Calculated properties

a-InGaZnO4 model prepared by cooling at 3 K/ps, O atom (bonded to 1 Ga and 2 Zn; 3.61 Å from the defect) at an O vacancy (charge 0; the missing O was bonded to 3 In and 1 Zn; nearest metals In at 1.4 Å, In at 2.0 Å, In at 2.7 Å, Zn at 2.7 Å and Ga at 3.1 Å)
functional: DFT (r2SCAN)
remark: such values missed their lab check; a learned potential made the glass; it may ionize in a larger cell
¹⁷O quadrupole coupling constant (C_Q): 4.82 MHz
EFG tensor asymmetry: 0.46